DFT (r2SCAN) predicts that Ca/W co-substituted ZrO2 (monoclinic, P21/c) with cation fractions of 6.25% and 6.25%, respectively (fully relaxed Zr28Ca2W2O64 supercell, one special quasi-random structure) has an orientationally averaged static dielectric constant, clamped cell of 21.5, a smallest eigenvalue of the static ε_r tensor at zero strain change of 17.4, a middle principal static relative permittivity at fixed strain of 22.9 and a largest eigenvalue of the static dielectric tensor at fixed strain of 24.2.
hybrid DFT (HSE06) predicts that Ga-doped polar orthorhombic ZrO2 (Pca2₁) with Ga on 6.25% of cation sites and charge-compensating vacancies on 1.56% of O sites (fully relaxed Zr30Ga2O63 supercell, one special quasi-random structure) has an orientationally averaged static dielectric constant, clamped cell of 27.6, a long-axis (a) static dielectric constant, strain-clamped of 20.8, a κ along b (static, fixed strain) of 27.9 and a low-frequency dielectric constant along [001], the polar axis, at constant strain of 34.2.
DFT-PBEsol gives La-doped polar orthorhombic Hf0.5Zr0.5O2 (Pca2₁) with La on 6.25% of cation sites and charge-compensating vacancies on 1.56% of O sites ((001) film, +2% biaxial strain, one Hf15Zr15La2O63 SQS) (remark: not checked against measurements) an orientationally averaged static dielectric constant, clamped cell of 27.9, an ε_zz^S (static, z along the film normal) of 28.6, a mean optical dielectric constant of 5.27, a long-axis (a) static dielectric constant, strain-clamped of 23.7, a κ along b (static, fixed strain) of 31.3 and a low-frequency dielectric constant along [001], the polar axis, at constant strain of 28.6.
DFT (r2SCAN) predicts that polar orthorhombic (Pca21) ZrO2 with uncompensated vacancies on 1.56% of the O sites (stress-free, Zr32O63 cell) (remark: not checked against measurements) has an orientationally averaged static dielectric constant, clamped cell of 25.8, a mean optical dielectric constant of 5.25, a long-axis (a) static dielectric constant, strain-clamped of 22.1, a κ along b (static, fixed strain) of 27.8 and a low-frequency dielectric constant along [001], the polar axis, at constant strain of 27.6.
DFT (LDA) gives Sc-doped monoclinic Hf0.5Zr0.5O2 (P21/c) with Sc on 6.25% of cation sites and charge-compensating vacancies on 1.56% of O sites (fully relaxed Hf15Zr15Sc2O63 supercell, one special quasi-random structure) an orientationally averaged static dielectric constant, clamped cell of 18.1, a smallest eigenvalue of the static ε_r tensor at zero strain change of 15.2, a middle principal static relative permittivity at fixed strain of 18.8 and a largest eigenvalue of the static dielectric tensor at fixed strain of 20.4.
hybrid DFT (HSE06) predicts that Si-doped polar orthorhombic (Pca2_1) Hf0.5Zr0.5O2 with Si on 6.25% of the cation sites and uncompensated vacancies on 3.12% of the O sites (fully relaxed Hf15Zr15Si2O62 supercell, one special quasi-random structure) (remark: not checked against measurements; the polar phase is strongly distorted) has an orientationally averaged static dielectric constant, clamped cell of 26.5, a mean optical dielectric constant of 4.71, a long-axis (a) static dielectric constant, strain-clamped of 19.1, a κ along b (static, fixed strain) of 27.8 and a low-frequency dielectric constant along [001], the polar axis, at constant strain of 32.6.
DFT-PBEsol predicts that Ta,N-codoped monoclinic HfO2 (P21/c) with Ta on 3.12% of cation sites and N on 1.56% of anion sites (fully relaxed Hf31TaO63N supercell, one special quasi-random structure) has an orientationally averaged static dielectric constant, clamped cell of 18.6, a smallest eigenvalue of the static ε_r tensor at zero strain change of 15.1, a middle principal static relative permittivity at fixed strain of 19.4 and a largest eigenvalue of the static dielectric tensor at fixed strain of 21.2.
r2SCAN+rVV10 predicts that monoclinic (P21/c) HfO2 with Si on 6.25% of the cation sites (clamped to the polar phase's (001) plane at -2% biaxial strain, in its own lowest orientation, one quasi-random Hf30Si2O64 cell) (remark: not checked against measurements) has an orientationally averaged static dielectric constant, clamped cell of 17.8, a clamped out-of-plane static dielectric constant with the long axis normal to the film and the 2-fold axis in-plane of 15.2, a mean optical dielectric constant of 4.55, a smallest eigenvalue of the static ε_r tensor at zero strain change of 15.2, a middle principal static relative permittivity at fixed strain of 18.8 and a largest eigenvalue of the static dielectric tensor at fixed strain of 19.4.
r2SCAN+rVV10 predicts that monoclinic P21/c Hf0.5Zr0.5O2 doped with 6.25% Si on the cation sites (Hf15Zr15Si2O64 SQS supercell, one configuration, matched to the polar phase's (001) plane at +2% biaxial strain, own lowest-energy orientation) (remark: not checked against measurements) has an orientationally averaged static dielectric constant, clamped cell of 18.1, a clamped out-of-plane static permittivity, with the long and twofold axes both in the film plane of 20.1, a mean optical dielectric constant of 4.62, a smallest eigenvalue of the static ε_r tensor at zero strain change of 15.6, a middle principal static relative permittivity at fixed strain of 18.5 and a largest eigenvalue of the static dielectric tensor at fixed strain of 20.4.
DFT (LDA) gives Ba-doped polar orthorhombic HfO2 (Pca2₁) with Ba on 3.12% of cation sites and charge-compensating vacancies on 1.56% of O sites ((111) film, -1% biaxial strain, one Hf31BaO63 SQS) (remark: not checked against measurements) an orientationally averaged static dielectric constant, clamped cell of 20.8, an ε_zz^S (static, z along the film normal) of 21.6, a mean optical dielectric constant of 5.15, a long-axis (a) static dielectric constant, strain-clamped of 18.9, a κ along b (static, fixed strain) of 22.0 and a low-frequency dielectric constant along [001], the polar axis, at constant strain of 21.6.
DFT (LDA) predicts that a rutile cell of 8 TiO2 formula units with substitution of 2 Al for Ti and 2 Cl for O (clamped single-domain crystal at 0 K, lowest-energy atomic arrangement found, optimized at zero stress, space group Cm, referred to ideal rutile axes a ≤ b) (remark: the same calculation in r2SCAN+rVV10 missed its lab check; the cell is polar, so this may be a frozen ferroelectric's response; undoped rutile TiO2 comes out much too soft) has a mean static relative permittivity of 32.1, a total (electronic + ionic) dielectric constant along a of 26.5, a static κ along the b axis of 26.5 and a static permittivity parallel to the c axis of 43.2.
DFT (LDA) predicts that tetragonal (P42/nmc) Hf0.75Zr0.25O2 with Sr on 3.12% of the cation sites and compensating vacancies on 1.56% of the O sites (stress-free, one quasi-random Hf23Zr8SrO63 cell) (remark: the same calculation in r2SCAN+rVV10 missed its lab check; the tetragonal cell is distorted, and is tetragonal only on average; linear only in small fields) has an orientationally averaged static dielectric constant, clamped cell of 27.9, a smallest eigenvalue of the static ε_r tensor at zero strain change of 25.3, a middle principal static relative permittivity at fixed strain of 29.1 and a largest eigenvalue of the static dielectric tensor at fixed strain of 29.4.
DFT (LDA) predicts that monoclinic P21/c HfO2 doped with 6.25% Ti on the cation sites (Hf30Ti2O64 SQS supercell, one configuration, matched to the polar phase's (111) plane at 0% biaxial strain, own lowest-energy orientation) (remark: not checked against measurements) has an orientationally averaged static dielectric constant, clamped cell of 23.9, a static relative permittivity perpendicular to the film, strain fixed, long axis ~55° and twofold axis ~55° from the normal, normal in its acute angle of 20.7, a mean optical dielectric constant of 5.08, a smallest eigenvalue of the static ε_r tensor at zero strain change of 16.1, a middle principal static relative permittivity at fixed strain of 22.9 and a largest eigenvalue of the static dielectric tensor at fixed strain of 32.9.
DFT (LDA) predicts that monoclinic ZrO2 (P21/c) with uncompensated O vacancies on 3.12% of O sites (lattice-matched to the (111) plane of the polar phase at +2% biaxial strain, in its own lowest-energy orientation, Zr32O62 supercell) (remark: not checked against measurements) has an orientationally averaged static dielectric constant, clamped cell of 21.4, a zero-frequency out-of-plane permittivity, strain-clamped, with long axis roughly 55° and twofold axis roughly 55° from the film normal and the normal in the obtuse monoclinic angle of 21.8, a mean optical dielectric constant of 6.26, a smallest eigenvalue of the static ε_r tensor at zero strain change of 18.3, a middle principal static relative permittivity at fixed strain of 22.7 and a largest eigenvalue of the static dielectric tensor at fixed strain of 23.3.
r2SCAN+rVV10 gives tetragonal (P42/nmc) ZrO2 with Sc on 6.25% of the cation sites and compensating vacancies on 1.56% of the O sites (clamped to the polar phase's (001) plane at -2% biaxial strain, in its own lowest orientation, one quasi-random Zr30Sc2O63 cell) (remark: this method missed its lab check) an orientationally averaged static dielectric constant, clamped cell of 36.2, a static permittivity normal to the film at fixed strain, with its fourfold axis in the film's plane of 47.5, a smallest eigenvalue of the static ε_r tensor at zero strain change of 19.4, a middle principal static relative permittivity at fixed strain of 41.2 and a largest eigenvalue of the static dielectric tensor at fixed strain of 48.1.
DFT-PBEsol gives Fe-doped polar orthorhombic Hf0.5Zr0.5O2 (Pca2₁) with Fe on 12.5% of cation sites and charge-compensating vacancies on 3.12% of O sites (fully relaxed Hf14Zr14Fe4O62 supercell, one special quasi-random structure) an orientationally averaged static dielectric constant, clamped cell of 27.2, a long-axis (a) static dielectric constant, strain-clamped of 22.4, a κ along b (static, fixed strain) of 27.2 and a low-frequency dielectric constant along [001], the polar axis, at constant strain of 32.1.